Computed values

Q: What does PET-MAD-S 1.6 (machine-learned potential) give for ordered AlAs₀.₇₅Sb₀.₂₅ [R3m]?
A: The heat of formation is -0.5 eV per atom.

Q: What does DFT (LDA) give for Hg₂Sn₂SeTe₃ [C2/m]?
A: The calculated bandgap is 0.0 eV.

Task: estimate the WC result for Pt₄Cu₃ [R3] (uniaxially strained by -1.5% along [11̄00], zero transverse strain).
Answer: calculated bandgap 0.0 eV

Task: estimate the r²SCAN+SOC result for GdAu₂Li [Fm3̄m].
Answer: total magnetic moment per atom 1.9 Bohr magnetons per atom